* Ge, (As_Ge–V_Ge) defect complex, net magnetization 1 μB (q = -2), 0 μB (q = -3): HISS (remark: such values missed their lab check) energy released on relaxing charge state -2 from the equilibrium geometry of charge state -3 to its own 0.10 eV, Huang-Rhys parameter for charge state -2, from the relaxed geometry of charge state -3 8.5, ħω_eff, charge state q = -2, along the -2/-3 configuration coordinate 12 meV, energy released on relaxing charge state -3 from the equilibrium geometry of charge state -2 to its own 0.13 eV, Huang-Rhys parameter for charge state -3, from the relaxed geometry of charge state -2 10, ħω_eff, charge state q = -3, along the -2/-3 configuration coordinate 12 meV
* hexagonal La2O3, (Si_La–H_i) defect complex, charge +2, C1 but nearly Cs symmetry, local vibrational mode: the highest of 7, mainly a stretch of O-H: r2SCAN (remark: may depend on the cell's size and k-points) Δω_harm (H→D at the defect) -969.5 cm⁻¹, harmonic H/D frequency ratio with the defect's H replaced by D 1.374, Δω_harm (¹⁶O → ¹⁸O at an O site 0.97 Å from the defect H) -11.5 cm⁻¹
* GaN with 33.3% cation-site Lu doping in the layered-hexagonal (h-BN-type) phase, layers held planar, in-plane lattice fixed to that of wurtzite (0001) at -1% biaxial strain, one Ga32Lu16N48 special quasirandom structure: r2SCAN+rVV10 crystal volume per cation-sublattice site 24.62 Å^3, unit-cell c/a ratio 1.548, average in-plane stress (positive = tensile, negative = compressive) -20.2 GPa
* the reaction Co(acac)2* → Co(CH3C(O)CHC(CH2)O)(acac)* + H* on Co/Si-terminated CoSi(100) precovered with 1.9 acac per nm², 1.56 nm² cell, acac: acetylacetonate: harmonic transition-state theory on RPBE//rev-vdW-DF2 (remark: any barrier to entering the layer is left out; may be too fast, as any rise to the separated fragments isn't counted) base-10 logarithm of the reaction probability per incident gas molecule at 300 °C, if not blocked by the layer -32.1
* amorphous GaZnO_x (Ga/Zn = 1/1), Ga atom (bonded to 4 O; 3.91 Å from the defect) at an O vacancy holding one H (charge +1; as H on metal; the missing O was bonded to 2 Ga and 1 Zn; nearest metals Ga at 1.8 Å, Zn at 2.0 Å, Ga at 3.1 Å, Ga at 3.5 Å and Zn at 3.6 Å): LAK on r2SCAN geometries (remark: such values missed their lab check; a learned potential made the glass) ⁷¹Ga quadrupolar coupling constant C_Q 24.6 MHz
* Ti5Si3 [P6_3/mcm], one Br atom captured by the Si monovacancy, Br coordinated by 9 Ti and 2 Si: r2SCAN QTAIM atomic charge q(Br) -1.16 e, bromine atomic volume V from Bader partitioning 20.8 Å^3
* TS2 for aqueous Si–O hydrolysis of SiH(GeH3)2-OH (SiGe cluster model) by H2O, 3 further explicit waters, in pure water, associative path; at this point: Si-O breaks and 2 H transfers: B3LYP-D4/C-PCM internuclear distance of the scissile Si–O bond to the leaving group 1.810 angstrom, magnitude of the imaginary frequency ν‡ 596 cm⁻¹
* amorphous In-Ga-Zn-O (In:Ga:Zn = 1:3:2), H atom (of a hydroxyl; nearest O at 0.977 and 1.84 Å; its O has Zn at 1.94 Å (which has 5 O), In at 2.13 Å (4 O)) at interstitial H (charge -1; as a hydroxyl; nearest metals Zn at 2.3 Å, Zn at 2.4 Å, Ga at 2.6 Å, In at 2.6 Å and In at 3.0 Å): HSE06 on r2SCAN geometries (remark: such values missed their lab check, which had only other elements; a learned potential made the glass; metals trap two of the electrons, and in HSE06 such forms are almost never as stable as charge +1) C_Q (e²qQ/h) of ²H 0.251 MHz, electric field gradient asymmetry parameter 0.07
* gaseous SiH(NMe2)3, name: tris(dimethylamino)silane (3DMAS): binary-encounter-Bethe (BEB) theory on Hartree-Fock orbitals with an ωB97M-V threshold (remark: this method missed its lab check) σ_max (total electron-impact ionization) 26.3 Å²
* Na/Ir(111) (single adatom): r2SCAN+rVV10 (remark: this method missed its lab check on metal adatoms) ΔE_ads from the free atom (negative = exothermic) -2.853 eV
* reactant complex of the gas-phase addition WO2Cl2 + SiH3N(CH3)2 → WO(N(CH3)2)(SiH3O)Cl2, spin-zero state: ωB97X-D3(BJ) scissile Si–N bond distance 1.81 angstrom, Mayer bond order of the Si–N bond broken in the reaction 0.82, W-N internuclear distance for the bond formed in going from reactants to products 2.28 angstrom, Mayer bond order of the W–N bond formed in the reaction 0.46, Si-O internuclear distance for the bond formed in going from reactants to products 3.45 angstrom, Mayer bond order of the Si–O bond formed in the reaction 0.00
* amorphous InGaZnO4 surface bearing 6.9 OH groups per nm², reaction O-Hf(C5H5)(NMe2)2* + H2O → O-Hf(C5H5)(NMe2)(OH)* + HNMe2 (co-reactant's ligand exchange; following O-H* + HfCp(NMe2)3 → O-Hf(C5H5)(NMe2)2* + HNMe2; the grafted Hf is bonded to two O of the surface), lateral cell area of 1.16 nm²: transition-state theory on r2SCAN+rVV10 (remark: this method missed its lab check on barriers; a higher saddle may lie on the way; a lower path may exist; one patch of a glass that a learned potential made; the products lie above the transition state; the saddle may be that of another motion) log10 r (r in s⁻¹ per free site), from the gas phase at 1 Torr and 200 °C 5.1, log10 r (r in s⁻¹ per free site), from the gas phase at 1 Torr and 300 °C 4.8, log10 r (r in s⁻¹ per free site), from the gas phase at 1 Torr and 400 °C 4.6, log10[k(100 °C)/s⁻¹], starting from the adsorbed state 4.2, log10[k(200 °C)/s⁻¹], starting from the adsorbed state 6.3, log10[k(300 °C)/s⁻¹], starting from the adsorbed state 7.6
* adsorbate-free GaN(10-10), reaction N2H4 → NHNH2* + H* (dissociative adsorption), lateral cell area of 0.99 nm²: transition-state theory on ωB97M-V//r2SCAN+rVV10 (remark: r2SCAN+rVV10 missed its lab check on barriers) log10[k(100 °C)/s⁻¹], starting from the adsorbed state 11.2, log10[k(200 °C)/s⁻¹], starting from the adsorbed state 11.6, log10[k(300 °C)/s⁻¹], starting from the adsorbed state 11.8, log10[k(400 °C)/s⁻¹], starting from the adsorbed state 12.0
* Si, (C_Si–In_Si) defect complex, charge 0, spin 1/2, about Cs symmetry, nucleus: Si with 4 Si at 2.34 to 2.36 Å, 3.77 Å from the atom with the most spin, mean of 2 alike: PBEsol on HSE06 geometries (remark: the cell is far too small for this state; the isotropic part lacks core polarization) Si-29 contact hyperfine constant -2.27 MHz, axial spin-dipolar term b of the ²⁹Si A-tensor (A∥ = a_iso + 2b) -1.79 MHz
* NH3-mediated Si–N bond hydrolysis in Si(CH3)(NH2)2–NHSiH3 (SiCN cluster model) in water, explicit solvation by 3 further H2O, 1 mol dm⁻³ etchant, by an associative mechanism: ωB97M-V/SMD//B3LYP-D4 (remark: this method missed its lab check) reactant-complex free energy at 25 °C, referenced to the free reactants 18.6 kJ/mol, free energy of intermediate 1 (adduct) at 25 °C with respect to the separated reactants 80.6 kJ/mol, G(INT2, adduct) − G(separated reactants) at 25 °C 8.0 kJ/mol, free energy of adduct intermediate IM3 with respect to the isolated reactants at 25 °C 49.3 kJ/mol, G(INT4, adduct) − G(separated reactants) at 25 °C 30.5 kJ/mol, ΔGPC relative to isolated reactants (T = 25 °C) -24.4 kJ/mol
* Ti2AlN [P6_3/mmc], one B atom captured by the Al monovacancy, B coordinated by 6 Al and 6 Ti: r2SCAN (remark: rough, from a coarse k-mesh) defect relaxation volume -7.4 Å^3
* Al(CH3)3 adsorbed on Ru(0001) precovered with 2.5 acac per nm², 1.59 nm² cell, acac: acetylacetonate: rev-vdW-DF2 (remark: an adsorbed state may be short-lived) net atoms-in-molecules (AIM) charge of the adsorbate 0.13 e, ΔΦ_ads 0.07 eV, upper end of the adsorbate's harmonic vibrational spectrum 3011 cm⁻¹
* O-covered Ag(100) at a coverage of 0.8 O atoms/nm², starting from the clean surface, reaction H2O(g) → O(surface) + H2(g), A = 1.33 nm² per surface cell: rev-vdW-DF2//r2SCAN+rVV10 (remark: r2SCAN+rVV10 missed its lab check) average ΔE of reaction over the coverage range from zero to the present coverage 1.63 eV
* amorphous In-Ga-Zn-O (In:Ga:Zn = 1:1:2), O atom (neighbours Zn at 1.96 Å (which has 4 O), Zn at 1.98 Å (4 O), Zn at 2.01 Å (4 O), In at 2.20 Å (6 O); 2.57 Å from the defect) at an O vacancy (charge 0; the missing O was bonded to 1 Ga and 3 Zn; nearest metals Ga at 1.4 Å, Zn at 1.7 Å, Zn at 2.0 Å, Zn at 2.2 Å and In at 2.9 Å), smeared by 1 eV, energy axis anchored to the peak position measured for ZnO: r2SCAN with a full core hole (remark: not checked against measurements; a learned potential made the glass) absolute height of the 1st of 4 peaks in the oxygen K-edge absorption spectrum 1.30 Mb, O K-edge absorption cross section at the 2nd of 4 peaks 0.58 Mb, O K-edge XAS peak height (absolute cross section, 3rd of 4 peaks) 0.63 Mb, O K-edge NEXAFS peak height (absolute cross section, 4th of 4 peaks) 0.69 Mb
* amorphous In-Ga-Zn-O (In:Ga:Zn = 2:1:2), Zn atom (bonded to 4 O at 1.94 to 2.05 Å) (the higher in coupling of 2 such), quenched, defect-free, sample ID 5: LAK on r2SCAN geometries (remark: such values missed their lab check; a learned potential made the glass) nuclear quadrupole coupling constant C_Q of ⁶⁷Zn 25.5 MHz
* zinc-blende Si0.5Ge0.5 [F-43m], Mn_i, an ordered alloy, charge +1, spin 2, about C3v symmetry, nucleus: Ge with 4 Si at 2.40 Å, 4.8 Å from the atom with the most spin: r2SCAN on HSE06 geometries (remark: the isotropic part lacks core polarization) isotropic ⁷³Ge hyperfine constant 2.72 MHz, uniaxial part (A∥ − A_iso)/2 of the Ge-73 hyperfine tensor -0.04 MHz
* Nb2N [P-31m], Pd migration by the vacancy mechanism, on Nb's site, paired with a vacancy of Nb: PBEsol on r2SCAN geometries (remark: the same calculation in r2SCAN missed its lab check) activation energy of diffusion at a fixed vacancy concentration 2.83 eV
* aqueous conversion of [Mg(C2H4NO2)(OH)(H2O)3] (octahedral, singlet, ligand bound by 1 amine N and 1 carboxyl O) to [Mg(C2H4NO2)(OH)(H2O)4] (octahedral, singlet, ligand bound by 1 carboxyl O), balanced by liquid water; ligand, in any protonation state: glycinate: ωB97M-V/SMD//B3LYP-D4 with no outer waters (remark: not checked against measurements) change in standard Gibbs free energy at 25 °C 17.3 kJ/mol
* amorphous InGaO_x (In/Ga = 1/2), 13 O atoms (those within 4 Å of the defect) at interstitial H (charge -1; as H on metal; nearest metals Ga at 1.6 Å, In at 2.5 Å, Ga at 2.7 Å, Ga at 2.8 Å and In at 3.5 Å): r2SCAN (remark: not checked against measurements; a learned potential made the glass; usually not the lowest form at this charge; includes a lasting rearrangement of the glass; without the cell's charged background, about 0.2 eV higher per unit of positive charge) average defect-induced change in the initial-state O 1s binding energy of the same atoms -0.01 eV
* aqueous SiF3-OSiH3 + F⁻ reaction (Si–O cleavage, SiO2 cluster model), no explicit water beyond the model, etchant concentration 1 mol·L⁻¹, associative mechanism: r2SCAN-D4/SMD//B3LYP-D4 (remark: this method missed its lab check; rough, as its top isn't a saddle; with so few waters the barrier may be far off) ΔG‡ at 25 °C (maximum rise in G from the reactants or any prior minimum) 142.6 kJ/mol, log₁₀(k_TST/s⁻¹) per bond (25 °C, [etchant] = 1 M) -12.2
* Ga2O3 in the amorphous phase, Ga atom (bonded to 4 O at 1.80 to 1.86 Å), quenched, defect-free, sample ID 5: LAK on r2SCAN geometries (remark: such values missed their lab check; a learned potential made the glass) ⁷¹Ga quadrupolar coupling constant C_Q 12.9 MHz
* hydroxyl-covered monoclinic HfO2(001) with a bridging OH density of 7.6 × 10¹⁴ cm⁻², Cl atom (bonded to B; accepting an H bond from O; one of 2 alike) of intact adsorbed BCl3, areal coverage of 0.95 per square nanometer: r2SCAN ΔSCF on r2SCAN+rVV10 geometries (remark: not checked against measurements) Cl 2p3/2 binding energy shift relative to Cl bonded to B in gas-phase BCl3 -2.59 eV, Cl 2p3/2 BE shift, initial-state part (reference: Cl bonded to B in gas-phase BCl3) -1.18 eV, core-hole screening part of the Cl 2p3/2 CLS relative to Cl bonded to B in an isolated BCl3 molecule -1.41 eV
* lone H2S molecule on free-standing monolayer h-BN with a 10-atom double-hexagon pore, one H bonded to each of its 8 edge atoms, through-sheet diffusion saddle point, relaxed defect differs above and below, one side chosen as upper: r2SCAN+rVV10 harmonic frequency of the adsorbate's highest mode (frozen substrate) 2708 cm⁻¹, 2nd highest harmonic normal-mode frequency of the guest with all host atoms fixed 2636 cm⁻¹, 3rd highest harmonic normal-mode frequency of the guest with all host atoms frozen 1185 cm⁻¹, 4th highest harmonic frequency from the guest-only partial Hessian 327 cm⁻¹, 5th highest harmonic frequency from the guest-only partial Hessian 202 cm⁻¹, 6th highest harmonic frequency from the guest-only partial Hessian 156 cm⁻¹
* amorphous Ga-Zn oxide (Ga:Zn = 1:5), O atom (bonded to 1 Ga and 3 Zn; 2.89 Å from the defect) at interstitial H (charge -1; as H on metal; nearest metals Zn at 1.6 Å, Zn at 1.7 Å, Zn at 2.5 Å, Zn at 3.0 Å and Ga at 3.0 Å): LAK on r2SCAN geometries (remark: such values missed their lab check; a learned potential made the glass; usually not the lowest form at this charge; includes a lasting rearrangement of the glass) oxygen-17 quadrupolar coupling C_Q 3.62 MHz
* InAlP2:Be (P-4m2, [Be] = 3.4×10²⁰ cm⁻³, 3.12% of In sites), neutral dopants arranged periodically in an ordered alloy, fixed undoped r2SCAN cell, without spin-orbit interaction: r2SCAN (remark: not checked against measurements) hole–dopant coupling strength (RMS matrix element × cell volume, Δk = 0.48 Å⁻¹, 0.17 eV from the VBM) 43 eV Å³
* ZnTe (F-43m) with Al on 6.25% of the Zn sites (1.1×10²¹ cm⁻³), periodic array of neutral dopants, at the undoped r2SCAN+rVV10 lattice, no spin-orbit coupling: TASK on r2SCAN geometries (remark: not checked against measurements; the sampled k-points may miss some valleys) EF − EC 0.543 eV
* short-circuited Mo(110)/Pca2_1-HfO2(001)/Mo(110) heterostructure, 8 cation planes thick, bcc Mo strained to fit the film, abrupt single-domain model, polarization counted from cubic fluorite, with 1/2 H added for each outermost cation at its top interface, polarized toward the top interface: PBEsol on r2SCAN+rVV10 geometries (remark: not checked against measurements) electron barrier shift ΔΦe at the upper interface (nonstoichiometric minus stoichiometric) -0.11 eV